{"formula": "ordered MgSe₀.₅S₀.₅", "sg": "#166", "xc": "r2SCAN+rVV10", "E_form [eV per atom]": -1.6}
{"formula": "MgThI₅Br", "sg": "#1", "xc": "r2SCAN+U+rVV10", "E_form [eV per atom]": -1.3}
{"formula": "CsLa₂CuSe₆", "sg": "#15", "xc": "r2SCAN+rVV10", "E_form [eV per atom]": -1.5}
{"formula": "PuRh₃", "sg": "#221", "observed": "formation enthalpy = -198 kJ/mol, or -0.513 eV/atom (298 K, Knudsen effusion mass spectrometry)", "xc": "DFT (PBE)", "E_form [eV per atom]": -0.4}